At the RPBE level, boundary diffusion of Hf in hcp Ru along the (11-21)[1-100] symmetric tilt boundary (remark: the same calculation in r2SCAN missed its lab check) shows an activation energy for diffusion along [1-100] (including any defect formation energy) of 3.02 eV, an activation energy for diffusion along [11-2-6] (including any defect formation energy) of 3.06 eV, an activation energy in the easiest direction minus the bulk value of -1.49 eV and an activation energy of the triple product sδD_gb minus that of bulk diffusion (easiest direction) of -1.95 eV.
At the HSE06 hybrid DFT level, an O atom (bonded to 1 Si at 1.62 Å and 1 Hf at 1.97 Å with an angle of 105°; 3.2 Å from the defect's centre; 0.4 Å into the amorphous SiO2 from the interface) at an O vacancy with 2 Al in place of 2 Hf beside it (charge -2; 1.3 Å into the monoclinic HfO2 from the interface) in a stack of m-HfO2(001)/a-SiO2 heterostructure (remark: one small model of the interface; includes a wider rearrangement of the stack) shows a ground-state intrinsic atomic orbital (IAO) charge on the oxygen atom of -0.83 e.
According to RPBE on r²SCAN geometries, Mg dissolved in RhSi in Pnma, no. 62 (element-rich limits at μ_i = μ_i(pure element) or where a vacancy formation energy reaches zero, other compounds neglected) (remark: the same calculation in r2SCAN missed its lab check) has an equilibrium activation energy for diffusion by the Si vacancy mechanism, relative to its most stable site (Rh-rich limit) of 1.93 eV and an equilibrium E_a for Si-vacancy-assisted diffusion from the ground-state site, Si-rich of 4.52 eV.
According to r²SCAN+rVV10, an unsupported (010) nanosheet comprising 6 cationic layers of orthorhombic Pca21-ZrO2 (polar axis along c, 2 HCl adsorbed on each surface per 27 Å² cell) (remark: not checked against measurements; the bare film is only metastable; sensitive to the arrangement of H) has an IE shift vs. bare film (from bulk E_v, avg. of both faces) of 1.08 eV.
According to ωB97M-V//ωB97X-D3(BJ), an intermediate of the gas-phase ligand exchange TaH3Cp2 + AlH3 → TaH4Cp + AlH2Cp (singlet, with both the old and the new bonds) (remark: not checked against measurements) has a relative enthalpy at 298 K (vs. separated reactants) of -2.0 kJ mol⁻¹.
At the CCSD(T)//ωB97X-D3(BJ) level, the gas-phase conversion of RuCl2(CO)3 to Ru(HCOO)Cl(CO)3 via protonolysis by HCOOH with release of HCl (remark: the same calculation in ωB97M-V missed its lab check on activation energies; its basis overbinds saddles with such heavy atoms, so the barrier is probably too low) shows a singlet TS enthalpy relative to isolated reactants (T = 298 K) of -41.4 kJ mol⁻¹.
At the PBEsol ΔSCF on r²SCAN+rVV10 geometries level, a C atom (in C2H3O2; bonded to 3 H and C) of reacted acetic acid (split into C2H3O2 (on Zn) and H (on O)) on bare wurtzite ZnO(10-10) (coverage 0.75 per nm²) (remark: not checked against measurements; other products may be lower) shows a BE(C 1s) − BE(C 1s, C bonded to 3 H and C in AcOH gas) of -1.21 eV.
At the HSE06 on r²SCAN+rVV10 geometries level, an unsupported 6-cation-layer Hf0.5Zr0.5O2 (100) slab cleaved from the antipolar Pbca phase (indexed using lattice parameters 10.0, 5.2 and 5.1 Å, alternating planes of hafnium and zirconium, uptake of 2 NH3 per 27 Å² cell on each face) (remark: not checked against measurements; the bare film is only metastable) shows a ΔE_ads per NH3 vs. the bare slab (exothermic if negative) of -1.022 eV.
At the PBE0-D3(BJ)/SMD//B3LYP-D4 level, Si–Ge bond cleavage in Si(GeH3)3-GeH3 (a cluster model of SiGe) by aqueous F⁻ in the presence of NH4⁺ (associative route in 1 M pre-associated etchant with 3 extra explicit solvent waters) (remark: this method missed its lab check) shows a ΔG(separated reactants → product complex) at 25 °C of 33.9 kJ mol⁻¹.
According to r2SCAN meta-GGA, an O atom (bonded to 2 In and 2 Zn; 3.94 Å from the defect) at interstitial H (charge -1; as a hydroxyl; nearest metals Zn at 2.3 Å, Zn at 2.4 Å, In at 2.4 Å, Zn at 2.5 Å and Ga at 3.3 Å) in a-In–Ga–Zn–O with cation ratio In:Ga:Zn = 2:1:2 (remark: such values missed their lab check; a learned potential made the glass; it may ionize in a larger cell; metals trap two of the electrons, and in HSE06 such forms are almost never as stable as charge +1) has a ¹⁷O quadrupole coupling constant (C_Q) of 2.14 MHz and a quadrupolar asymmetry parameter η_Q of 0.83.
At the HSE06 ΔSCF level, an O atom (bonded to 1 Si at 1.59 Å and 1 La at 2.25 Å with an angle of 143°; 3.7 Å from the defect's centre; 0.6 Å into the amorphous SiO2 from the SiO2/HfO2 interface nearest the channel's upper face) at an O vacancy with added H (charge +1; at the SiO2/HfO2 interface nearest the channel's upper face) in a stack of La-doped HfO2/SiO2 on Si(001) (remark: atoms' shifts narrowly missed their lab check; one small model of the interface; includes a wider rearrangement of the stack; atoms move off their sites) shows a defect-induced shift in the O 1s binding energy of the same atom of -2.05 eV.
At the GGA-PBEsol level, NaCl-type SrO with 2 Be substituted for Sr per 16 formula units (single SQS, zero stress, space group P-1) (remark: not checked against measurements) shows a theoretical energy band gap of 3.56 eV.
According to optB88-vdW//rev-vdW-DF2, the reaction Ni(acac)2* → Ni(CH3C(O)CHC(CH2)O)(acac)* + H* on Ni/Si-terminated NiSi(111) precovered with 7.8 Ni per nm² (1.54 nm² cell, acac: acetylacetonate) (remark: the same calculation in rev-vdW-DF2 missed its lab check on clean surfaces' barriers; it binds differently on the clean surface) has a change in transition-state energy from the clean surface, with both energies relative to the gas of 0.10 eV.
At the DD-PBE0 on HSE06 geometries level, Au on Si's site next to interstitial Mn in diamond cubic Si in Fd-3m (charge 0, spin 2, about Cs symmetry, nucleus: Si with 3 Si at 2.33 to 2.38 Å, 1 Au at 2.47 Å and 1 Mn at 2.73 Å, 2.73 Å from the atom with the most spin, mean of 2 alike) (remark: sensitive to the k-mesh; the isotropic part lacks core polarization) shows an isotropic ²⁹Si hyperfine parameter A_iso of 14.1 MHz and an A_dip(²⁹Si) (A∥ = A_iso + 2A_dip) of 3.72 MHz.
According to HSE06 hybrid DFT, the N_O defect in zircon (ZrSiO4) (charge +2, spin 1/2, about C1 symmetry, nucleus: Zr with 7 O at 2.02 to 2.45 Å and 1 N at 2.21 Å, 2.21 Å from the atom with the most spin) (remark: a lower, rearranged state exists; the isotropic part is numerically unsure by about 3 MHz; the isotropic part lacks core polarization) has a ⁹¹Zr Fermi contact term A_iso of 6.59 MHz.
According to r²SCAN-D4/SMD//B3LYP-D4, the aqueous cleavage of the Ti-N bond of TiF3-NH2 (a cluster model of the oxidised surface of a nitride of Ti) by HF2⁻ (3 further explicit waters, etchant at 1 mol/L, a path on which the metal first binds the new group) (remark: this method missed its lab check; includes the metal's uptake of water; the metal may hold too few waters) has a G_rel of the reactant complex (RC) at 25 °C, with the infinitely separated reactants set to zero of -107.4 kJ mol⁻¹, a Gibbs free energy of the first transition state (Ti-F bond formation) relative to the separated reactants at 25 °C of -73.4 kJ mol⁻¹, an intermediate free energy referenced to the free reactants (bond not yet broken, entering group other than water bonded to the metal, 25 °C) of -131.1 kJ mol⁻¹, a G(TS2) − G(separated reactants) for the Ti–N bond-breaking step at 25 °C of -84.8 kJ mol⁻¹ and a ΔG(separated reactants → product complex) at 25 °C of -162.3 kJ mol⁻¹.
According to r²SCAN ΔSCF on r²SCAN+rVV10 geometries, an N atom (bonded to 2 C and Hf) of intact adsorbed Hf(NMe2)4 on AlN(0001), with OH on three in four of the top Al atoms and H2O on the rest (coverage 1.00 per nm²) (remark: its lab check passed, but had no case like this; the slab has an unscreened polarization field; the surface is metastable, as it has a lower form; at best metastable, as a reacted form is lower) has a final-state contribution to the N 1s core-level shift relative to the substrate peak of 0.58 eV.
At the r²SCAN+rVV10 on rescaled rev-vdW-DF2 geometries level, S at a subsurface interstitial site of Nb(110) (1.6 S atoms/nm², lowest-energy site within 2.15 Å below the surface) (remark: the same calculation in rev-vdW-DF2 missed its lab check on pure metals; a host atom moved far off its site) shows a reaction energy for H2S(g) → S(absorbed) + H2(g) (negative if exothermic) of -1.10 eV and an energy with respect to surface-adsorbed S of 2.45 eV.
At the r2SCAN meta-GGA level, P21/c ZrO2 co-doped with 6.25% Y on the cation sublattice and 3.12% Cl on the anion sublattice (fully relaxed, single Zr30Y2O62Cl2 SQS) (remark: not checked against measurements) shows a tr(ε_∞)/3 of 4.88.
According to r²SCAN with half a core hole, an O atom (of a hydroxyl; neighbours Zn at 2.01 Å (which has 4 O), Ga at 2.03 Å (5 O), Zn at 2.12 Å (4 O); H at 0.992 Å; 0.99 Å from the defect) at interstitial H (charge +1; as a hydroxyl; nearest metals Ga at 2.4 Å, Zn at 2.4 Å, Zn at 2.6 Å, In at 2.6 Å and In at 2.7 Å) in a-In–Ga–Zn–O with cation ratio In:Ga:Zn = 3:2:1 (broadened by 1 eV, energy scale aligned to the experimental peak of ZnO) (remark: not checked against measurements; a learned potential made the glass) has an absolute height of the 1st of 2 peaks in the oxygen K-edge absorption spectrum of 0.74 Mb and a maximum cross-section σ_max of O K-edge absorption peak 2 of 2 of 1.48 Mb.
At the ωB97X-D3(BJ) level, the product complex of the gas-phase abstraction Cu(iPr-amd) + O → Cu(CH3CH(CH2)NC(CH3)NCH(CH3)CH3) + OH (triplet; iPr-amd: N,N'-diisopropylacetamidinate) shows a S − S(separated reactants) at 298 K and 1 bar of -98.7 J/(mol K), a length of the additional Cu-O bond between the two reactants of 1.78 Å, an order of the additional copper-oxygen bond between the two reacting species from Mayer analysis of 1.06, a net charge of the first reactant fragment from Hirshfeld population analysis of 0.50 e and a net spin population on the first reactant fragment of 1.85.
At the harmonic transition-state theory on optB88-vdW//rev-vdW-DF2 level, the C54-TiSi2(111) surface step Si2Cl6(a) → SiCl2SiCl3(a) + Cl(a) (Si-terminated, 3.7 N(CH3)2/nm² preadsorbed) (periodic surface cell of 1.36 square nanometres) (remark: the same calculation in rev-vdW-DF2 missed its lab check on clean surfaces' barriers; the barrier may be too low, as DFT didn't follow the whole path; may be too fast, as any rise to the separated fragments isn't counted) shows a log₁₀ of the forward rate constant k_f (s⁻¹) at 200 °C of 5.3, a log₁₀ of the forward rate constant k_f (s⁻¹) at 300 °C of 6.7, a log₁₀ of the forward rate constant k_f (s⁻¹) at 400 °C of 7.7 and a log10 of the reactive sticking probability at 300 °C, assuming no blocking by the layer of -4.5.
At the LAK on r²SCAN geometries level, GaSb (F-43m) with Se replacing 1.56% of the Sb atoms (2.7×10²⁰ cm⁻³) (neutral dopants in a periodic supercell, lattice constants fixed at the undoped r2SCAN+rVV10 values, without SOC) (remark: not checked against measurements) shows a doped-to-undoped band velocity ratio at the Fermi surface, corrected for supercell band folding of 0.98, a fraction of spectral weight remaining in the unfolded band at the Fermi surface (FS) of 96 %, a site-projected band weight on Se (Fermi surface) of 3.4 % and a host band weight on the substitution site before doping (at the Fermi surface) of 0.8 %.
At the HISS + one-dimensional multiphonon theory with HSE06 coupling level, the V_Ga-H_i complex in monoclinic Ga2O3 (Ga site with O coordination number 4 and average bond distance 1.84 Å, supercell moment 1 μB for charge -1, 0 μB for charge -2, metastable atomic arrangement for charge -1) (remark: the host also self-traps holes; from an extrapolated curve; near or past the s-wave limit, so it only shows fast capture; such values missed their lab check badly, and real capture can be far faster) shows a σ_p(T = 300 K) for direct multiphonon capture of a hole at a defect of charge -2 of 8.4e-15 cm².
According to r2SCAN meta-GGA, Mn-doped 3C-SiC (F-43m) with 3.12% of the C sites substituted (1.5×10²¹ cm⁻³) (neutral-dopant supercell, cell held at the pristine r2SCAN lattice, mirror-only site symmetry, spin-orbit coupling omitted) (remark: not checked against measurements; another form is close in energy, and other methods may prefer it; the valence band edge is ill-defined) has a shift due to doping of the lowest-energy minority-spin level arising from the splitting of the valence band maximum (VBM) of -0.371 eV, a spectral weight of the lowest-lying minority-spin level derived from the valence-band edge of 31 %, an energy shift on doping of the second-lowest component of the split valence band maximum in the minority-spin channel of -0.276 eV, a 2nd-lowest E_v sublevel spectral weight (minority spin) of 24 %, a change in energy on doping of the third-lowest level of the split valence band edge, minority spin of 0.301 eV and a spectral weight of the 3rd-lowest sublevel of the split valence band maximum, minority-spin channel of 16 %.
At the ωB97M-V//r²SCAN+rVV10 level, SF6 on clean In0.5Ga0.5As(110) (coverage 0.69 per nm², reacted: split into SF3 (unbound), F (on In), F (on As) and F (on Ga), 3 S-F bonds opened) (remark: the same calculation in r2SCAN+rVV10 missed its lab check; the alloy is an ordered stand-in; other products may be lower) shows an adsorption energy of the reacted state relative to the gas-phase molecule (negative if exothermic) of -2.58 eV.
At the r2SCAN meta-GGA level, Pd-doped Σ11 (113)[1-10] symmetric tilt grain boundary in fcc Ir (solute on the Ir site 2.3 Å away from the interface plane, boundary area of 0.86 nm² per solute atom) (remark: this method missed its lab check) shows an E_seg relative to a substitutional site in bulk Ir (negative if bound) of 0.01 eV.
According to rev-vdW-DF2, P adsorbed on Ti(0001) (P at 1.9 at./nm², strongest binding site) (remark: this method missed its lab check on pure metals; magnetic, but relaxed without spin) has an energy of adsorption per phosphorus atom from PH3 gas with 3/2 H2 gas given off (negative for an exothermic process) of -2.33 eV.
According to a collision-limit estimate on r²SCAN-D4//PBE0-D3(BJ), the gas-phase reaction TiH(OMe)3 → Ti(OMe)3 + H (remark: not checked against measurements) has a log10 of an upper bound on the high-pressure rate constant in s⁻¹ at 200 °C of -11.5, a log10 of an upper bound on the high-pressure rate constant in s⁻¹ at 300 °C of -6.4 and a log10 of an upper bound on the high-pressure rate constant in s⁻¹ at 400 °C of -2.9.
According to LAK on r²SCAN geometries, SiGe (F-43m) with Cd on 6.25% of the Ge sites (1.5×10²¹ cm⁻³) (ordered alloy, periodic array of neutral dopants, at the undoped r2SCAN lattice, no spin-orbit coupling) (remark: the same calculation in HSE06 missed its lab check) has a theoretical energy gap change due to doping, between the band edges of host character of -0.366 eV.
According to ωB97X-D3(BJ), gaseous YCp2H (name: bis(cyclopentadienyl)hydridoyttrium) has a minimum center–ligand bond length r(Y–C) of 2.605 Å, a longest Y(center)–C(ligand) distance of 2.614 Å, a central atom–ligand distance d(Y–H) of 2.012 Å, a ∠(Cp_cent–Y–Cp_cent) of 136 deg and a Cnt–Y–H angle (Cnt = cyclopentadienyl centroid) of 112 deg.
At the LDA on r²SCAN+rVV10 geometries level, (0001)-oriented wurtzite Al0.67Sc0.33N between shorted (110)-oriented tungsten electrodes (8 cation planes thick, ordered alloy with zigzag chains of the rarer cation, bcc W strained to fit the film, abrupt single-domain model, with 1 N added for each outermost cation at its top interface, polarized away from the top interface) (remark: the same calculation in HSE06 missed its lab check; an electrode reconstructed) shows an electron barrier height for polarization directed away from the interface of 1.96 eV, an electron barrier height for polarization directed toward the interface of 0.99 eV, a Φ_p (P pointing away from the interface) of 0.51 eV and a p-type SBH (polarization into the interface) of 1.48 eV.